At the DFT-HSE06 level, PtAlIn (space group P4/nmm) (+2.25% uniaxial strain along [100]) shows a theoretical energy band gap of 0.00 eV. At the HSE06+D3 level, monoclinic C₇H₆Cl₄N₂O₂ (space group Cc) shows a theoretical energy band gap of 3.89 eV. At the BLYP level, orthorhombic Sr₂Sn₂Bi (space group Cmmm) shows a theoretical energy band gap of 0.00 eV. According to mBEEF, monoclinic Ba₂YInAg₂S₂Se₄ (space group C2/m) (-0.75% uniaxial strain along [100]) has a theoretical energy band gap of 1.05 eV. At the DFT-HSE06 level, Ga3Al2As5 (space group I-4m2) (+2% biaxial strain in the (001) plane, other dimensions held) (remark: doubtful: the k-mesh, or the interpolation on it, may be too coarse) shows a theoretical energy band gap of 1.46 eV. Experimentally, Al0.40Ga0.60As (alloy, F-43m) has a band gap of 1.92 eV (film, 296 K, band-edge photoluminescence peak energy, composition by AES). At the DFT-r2SCAN level, CuFeS2 (space group P-4m2) (remark: doubtful) shows a theoretical energy band gap of 0.00 eV. Experiment gives CuFeS2 (chalcopyrite, I-42d) a band gap of 0.53 eV (298 K). At the DFT-r2SCAN level, tetragonal Sr₃Ru₂O₇ (+2% biaxial strain in the (110) plane, other dimensions held) shows a theoretical energy band gap of 0.00 eV. According to r2SCANh, GeH4 (space group P212121) has a theoretical energy band gap of 7.14 eV. According to DFT-r2SCAN, hexagonal Sb₃S₃O (space group P6₃/m) has a theoretical energy band gap of 0.00 eV. At the HSEsol level, orthorhombic Sr₂GeO₄ (space group Fddd) (+1.6% uniaxial strain along [100]) shows a theoretical energy band gap of 5.02 eV. According to DFT-HSE06, trigonal Ag₃AlGa₂S₆ (space group P31c) (+0.8% uniaxial strain along [11-20]) has a theoretical energy band gap of 2.05 eV. According to B3PW91, La2GeCl2 (space group R-3m) (+2.4% biaxial strain in the (0001) plane) has a theoretical energy band gap of 1.42 eV. According to mTASK, tetragonal Ca₂GaNbO₆ (space group I4/m) has a theoretical energy band gap of 4.91 eV. At the DFT-HSE06 level, triclinic La₂Y₃PdPt (space group P1̄) (+1.5% biaxial strain in the (001) plane) shows a theoretical energy band gap of 0.00 eV. At the DFT (LDA) level, rhombohedral SnSi₇C₃Ge₅ (space group R3m) (+2.25% shear strain between [1-100] and [11-20]) shows a theoretical energy band gap of 0.00 eV. According to DFT-r2SCAN, rhombohedral Ga₄Al₃As₇ (space group R3) has a theoretical energy band gap of 1.65 eV. At the DFT-HSE06 level, orthorhombic Au₂Cu₃NiSn₂ (space group Amm2) shows a theoretical energy band gap of 0.00 eV. At the HSE06+D3 level, H3Se2 (space group P1) (at 3 GPa) shows a theoretical energy band gap of 2.99 eV. According to mBEEF, tetragonal Mo2B (space group I4/mcm) (+1.5% biaxial strain in the (100) plane) has a theoretical energy band gap of 0.00 eV. Experiment gives unstrained Mo2B (I4/mcm) a band gap of 0 eV (a metal, no gap). At the DFT-PBEsol level, triclinic HgGa₂S₂Se₂ (space group P1) shows a theoretical energy band gap of 1.21 eV. At the DFT-HSE06 level, monoclinic BaSiN₂O₈ (space group C2/m) shows a theoretical energy band gap of 6.05 eV. At the rev-vdW-DF2 level, SnHfWS6 (space group P3m1) shows a theoretical energy band gap of 0.00 eV. According to vdW-DF2, orthorhombic Ag₂Zn₅Al (space group Pbam) (+1% biaxial strain in the (010) plane) has a theoretical energy band gap of 0.00 eV. At the r2SCAN+rVV10 level, rhombohedral CdCr₂VO₆ (space group R3) (remark: doubtful: the run may have ended in a false, metastable or unconverged electronic or spin state) shows a theoretical energy band gap of 0.00 eV.